Simulation summary

baddeleyite (zirconium dioxide), substitutional chlorine on the oxygen site complexed with fluorine at an interstitial site, charge 0, on the O site with 3 Zr at 2.05 to 2.16 Å, atom: Zr with 6 O at 2.05 to 2.34 Å, 1 F at 2.35 Å and 1 Cl at 2.90 Å, 2.2 Å from the defect / r2SCAN ΔSCF (remark: such values missed their lab check, which had only other elements) / core-level Zr 3d binding-energy shift (relative to the perfect crystal) 0.34 eV / initial-state part of the Zr 3d shift (relative to the perfect crystal) 0.41 eV / final-state (screening) part of the Zr 3d shift (relative to the perfect crystal) -0.07 eV
amorphous ZrO2 film on amorphous Al2O3, Zr atom (bonded to 7 O at 2.02 to 2.43 Å; 0.4 Å into the amorphous ZrO2 from the interface) in a stack / r2SCAN ΔSCF on HSE06 geometries (remark: atoms' shifts narrowly missed their lab check; one small model of the interface) / core-level Zr 3d binding-energy shift (relative to the mean line inside the amorphous ZrO2) 0.40 eV
orthorhombic Hf0.5Zr0.5O2(100)/amorphous SiO2 stack, Zr atom (bonded to 7 O at 2.06 to 2.39 Å and 1 H at 2.15 Å; bonded to the added H; 6.1 Å into the orthorhombic Hf0.5Zr0.5O2 from the interface) at interstitial H (charge -1; 4.1 Å into the orthorhombic Hf0.5Zr0.5O2 from the interface) in a stack / PBEsol ΔSCF on HSE06 geometries (remark: atoms' shifts narrowly missed their lab check; one small model of the interface; the alloy is an ordered stand-in) / core-level Zr 3d binding-energy shift (relative to the mean line inside the orthorhombic Hf0.5Zr0.5O2 without the defect) -0.15 eV / initial-state part of the Zr 3d shift (relative to the mean line inside the orthorhombic Hf0.5Zr0.5O2 without the defect) 0.00 eV / final-state (screening) part of the Zr 3d shift (relative to the mean line inside the orthorhombic Hf0.5Zr0.5O2 without the defect) -0.15 eV